Calculated properties

When N on C's site in C (Fd-3m) (neutral, 1 unpaired electron, 1e20 defects/cm³) is calculated with PBEsol (partly with r²SCAN force constants) + T-matrix and Boltzmann transport (remark: the same calculation in r2SCAN missed its lab check; leaves out scattering by the defect's spin or reorientation; from a small supercell, whose images affect the defect strongly), the lattice thermal conductivity at 300 K with a boundary scattering length of 20 nm is 70.9 W/mK, the lattice thermal conductivity at 300 K with a boundary scattering length of 100 nm is 223 W/mK and the lattice thermal conductivity at 300 K with a boundary scattering length of 1000 nm is 569 W/mK.

When C on O's site in β-Ga2O3 (C2/m) (threefold (two tetrahedral Ga neighbors) O site, charge +4, C relaxed off the site, like an interstitial beside a vacancy, no free-carrier scattering, 1e20 defects/cm³, axes b < c < a) is calculated with HSE06 (partly with r²SCAN force constants) + T-matrix and Boltzmann transport (remark: the same calculation in r2SCAN missed its lab check on dopants that give free carriers; the defect's scattering is probably a little low; rough, as an atom is too loosely held to be harmonic), the κph (∥ a, 300 K) is 5.28 W/mK, the κph (∥ b, T = 300 K) is 9.43 W/mK and the lattice contribution to the thermal conductivity normal to both the a and b axes at 300 K is 8.62 W/mK.

We ran r²SCAN + T-matrix and Boltzmann transport on a substitutional vanadium impurity at the C site in 3C-silicon carbide (F-43m) (charge state +3, V relaxed off-center, resembling an interstitial–vacancy pair, free-carrier scattering neglected) (remark: this method missed its lab check on dopants that give free carriers; the defect's scattering is probably a little low; may not be converged in the phonon mesh) and found that its lattice thermal conductivity at 300 K for a defect concentration of 1 × 10¹⁷ cm⁻³ is 502 W/mK, its lattice thermal conductivity at 300 K for a defect concentration of 1 × 10¹⁸ cm⁻³ is 478 W/mK, its κ_lat(300 K) at a defect concentration of 1×10¹⁹ cm⁻³ is 358 W/mK and its κ_latt(300 K) at a defect concentration of 1×10²⁰ cm⁻³ is 177 W/mK.

We ran PBEsol (partly with r²SCAN force constants) + T-matrix and Boltzmann transport on a substitutional Na impurity at the Sn site (NaSn) in rutile tin dioxide (q = -3, defect density 1×10²⁰ cm⁻³, without phonon-carrier scattering, orientational average) (remark: the same calculation in r2SCAN missed its lab check on dopants that give free carriers; the defect's scattering is probably a little low; the change in the bonds probably reaches beyond the atoms calculated) and found that its lattice thermal conductivity at 300 K with a boundary scattering length of 20 nm is 8.47 W/mK, its lattice thermal conductivity at 300 K with a boundary scattering length of 100 nm is 14.3 W/mK and its lattice thermal conductivity at 300 K with a boundary scattering length of 1000 nm is 21.4 W/mK.

We ran r²SCAN + T-matrix and Boltzmann transport on a substitutional W impurity at the Al site (WAl) in wurtzite aluminum nitride (P63mc) (charge state +3, free-carrier scattering neglected, directionally averaged) (remark: this method missed its lab check on dopants that give free carriers; the defect's scattering is probably a little low) and found that its lattice thermal conductivity at 300 K for a defect concentration of 1 × 10¹⁷ cm⁻³ is 341 W/mK, its lattice thermal conductivity at 300 K for a defect concentration of 1 × 10¹⁸ cm⁻³ is 318 W/mK, its κ_lat(300 K) at a defect concentration of 1×10¹⁹ cm⁻³ is 227 W/mK and its κ_latt(300 K) at a defect concentration of 1×10²⁰ cm⁻³ is 88.0 W/mK.

We ran HSE06 (partly with r²SCAN force constants) + T-matrix and Boltzmann transport on an interstitial H atom (H_i) in zinc blende indium phosphide (F-43m) (charge state +1, free-carrier scattering neglected) (remark: the same calculation in r2SCAN missed its lab check on dopants that give free carriers; the defect's scattering is probably a little low; rough, as an atom is too loosely held to be harmonic) and found that its lattice thermal conductivity at 300 K for a defect concentration of 1 × 10¹⁷ cm⁻³ is 70.8 W/mK, its lattice thermal conductivity at 300 K for a defect concentration of 1 × 10¹⁸ cm⁻³ is 64.7 W/mK, its κ_lat(300 K) at a defect concentration of 1×10¹⁹ cm⁻³ is 45.5 W/mK, its κ_latt(300 K) at a defect concentration of 1×10²⁰ cm⁻³ is 23.6 W/mK and its phononic thermal conductivity at 300 K with 1 × 10²¹ defects per cubic centimetre is 8.85 W/mK.

When Ca on Zn's site in wurtzite ZnO (P63mc) (neutral, 1e20 defects/cm³) is calculated with HSE06 (partly with r²SCAN force constants) + T-matrix and Boltzmann transport (remark: the same calculation in r2SCAN missed its lab check), the κL (⊥ c, 300 K) is 44.8 W/mK and the lattice contribution to the thermal conductivity in the c direction at 300 K is 43.0 W/mK.

We ran HSE06 (partly with r²SCAN force constants) + T-matrix and Boltzmann transport on a substitutional La impurity at the Al site (LaAl) in zinc blende aluminum arsenide (F-43m) (electrically neutral) (remark: the same calculation in r2SCAN missed its lab check; from a small supercell, whose images affect the defect strongly) and found that its lattice thermal conductivity at 300 K for a defect concentration of 1 × 10¹⁷ cm⁻³ is 99.2 W/mK, its lattice thermal conductivity at 300 K for a defect concentration of 1 × 10¹⁸ cm⁻³ is 93.3 W/mK, its κ_lat(300 K) at a defect concentration of 1×10¹⁹ cm⁻³ is 67.3 W/mK, its κ_latt(300 K) at a defect concentration of 1×10²⁰ cm⁻³ is 25.8 W/mK and its phononic thermal conductivity at 300 K with 1 × 10²¹ defects per cubic centimetre is 7.13 W/mK.